Task: estimate the r2SCAN+SOC result for the ordered Mg2IrGe0.5Si0.5(11-20) surface [P-6m2] (film thickness 10.5 Å).
Answer: density of states within about 0.2 eV of the Fermi energy 0.421 states/eV per atom